monoclinic hafnium(IV) oxide, complex of a sulfur substitutional on oxygen and a zirconium substitutional on hafnium, charge -1, spin 1/2, on the O site with 3 Hf at a mean 2.08 Å, about C1 symmetry, nucleus: Hf with 7 O at 2.05 to 2.27 Å, 3.16 Å from the atom with the most spin by HSE06 hybrid DFT => net spin on the atom (in its Voronoi cell) 0.102 electrons, net p spin on the atom (in its PAW sphere) 0.002 electrons, net d spin on the atom (in its PAW sphere) 0.085 electrons